DFT results

Cu2 S4 Si1 Sr1 (I-42m), (100) surface plane, 6.1 Å thick film / PBEsol / surface energy per unit area 0.4 J m-2